Calculated properties

crystal	symmetry	case	method	remark	magnetic moment [μB/atom]
Ni	Fm-3m	(111) surface, 5.9 Å film	GGA-PBEsol	-	0.7
orthorhombic ordered MnP0.5As0.5	Pmc21	(010) surface, film 17.7 angstroms in thickness	AM05	-	0.8
SrCaHfRuO6	I-4	-	PBE+rVV10L	-	0.2
HfZrVSe6	-	2D slab	LDA	-	0.1
rhombohedral Ti2Co3Al3	R3m	-	GGA-PBEsol	-	0.5
Cr3Si	Fm-3m	(110) surface, 8.0 Å film	GGA-PBE	doubtful	0.5
ordered CrSiTe0.5S2.5	-	2D slab	HSE06	not the ground state	0.6
cubic MnNiAlSi	F-43m	-	GGA-PBE	-	0.1
tetragonal ScTaFeCo	P4mm	(110) surface, film 8.7 angstroms in thickness	r²SCAN	-	0.3
Co	-	(0001) film, about 8 Å thick, with Fe for the outermost Co	RPBE	-	2.2
Heusler MnCo2Si	-	(110) surface, film 5.9 angstroms in thickness	GGA-PBEsol	-	1.0
HfTiV2O8	C222	-	GGA-PBEsol	-	0.2
Ni3Fe	-	film, in (111) orientation,, t ≈ 8 Å, outermost Ni atoms replaced with Pt	GGA-PBE	doubtful	1.1
trigonal MnFeTe2	P-3m1	(10-10) surface, film 7.2 angstroms in thickness	LDA	-	1.3
trigonal TaCoMo	P3m1	-	GGA-PBE	-	0.7
PtCu2Al2	-	(001) film, about 13 Å thick ({110} on the underlying tetragonal axes), with Co for the outermost Cu	GGA-PBE	-	0.1
cubic VPt3	Pm-3m	(111) surface, film 4.5 angstroms in thickness	revPBE	-	0.1
MnCoPdNi	Pmm2	(110) surface, 8.5 Å film	GGA-PBEsol	-	1.6
orthorhombic FeCoTe2	Imm2	(100) surface, film 3.9 angstroms in thickness	RPBE	doubtful	0.4
B1 HoS	-	(110) surface, film 3.9 angstroms in thickness	GGA-PBEsol	-	1.6
orthorhombic CaMgTi4O8	Amm2	-	revPBE	-	0.0
monoclinic Ir2Co3	C2/m	-	GGA-PBEsol	doubtful	1.0
B20 MnSi	P213	(001) surface, 6.8 Å film	GGA-PBEsol	-	0.9
hexagonal MnSb	-	(10-10) surface, film 10.6 angstroms in thickness	GGA-PBEsol	-	1.7
orthorhombic ordered CrAs0.5Sb0.5	Pmn21	(100) surface, film 5.5 angstroms in thickness	LDA	-	1.5
orthorhombic CrTaO4	Cmmm	(100) surface, film 13.0 angstroms in thickness	optB88-vdW	-	0.5
ordered Mg0.6Zn0.4O	-	film, in (100) orientation,, film thickness ~13 Å, {211}-oriented with respect to the parent cubic axes, Cu in place of the outermost Zn	GGA-PBEsol	-	0.1
CsNiCl3	P63/mmc	(11-20) surface, 10.6 Å film	GGA-PBEsol	-	0.4
cubic TiCo	Pm-3m	-	GGA-PBEsol	doubtful	0.4
tetragonal Mn2CoNi	P4/mmm	(110) surface, film 8.1 angstroms in thickness	BLYP	-	2.1
orthorhombic MoCrO4	Cmmm	-	GGA-PBE	not the ground state	0.5
tetragonal ordered Zr0.5Ti0.5Cu	P4/mmm	-	GGA-PBE	-	0.2